Computed values

Within DFT (r2SCAN), the TiGeTe (001) surface (space group #129) is found to have a surface energy of 0.1 J/m2.
Within DFT (r2SCAN), the Cr4Nb9S16 (001) surface (space group #5) is found to have a surface energy of 0.8 J/m2.